Calculated properties

## wurtzite gallium(III) nitride (P63mc), substitutional manganese impurity at the gallium site adjacent to a substitutional sulfur impurity at the nitrogen site, charge 0, spin 5/2, about Cs symmetry, nucleus: Ga with 3 N at 1.91 to 1.92 Å and 1 S at 2.23 Å, 3.72 Å from the atom with the most spin, mean of 2 alike
HSE06 results
remark: the isotropic part lacks core polarization
isotropic hyperfine parameter a(⁶⁹Ga): 3.46 MHz
anisotropic part (A∥ − a_iso)/2 of the ⁶⁹Ga hyperfine interaction: 0.50 MHz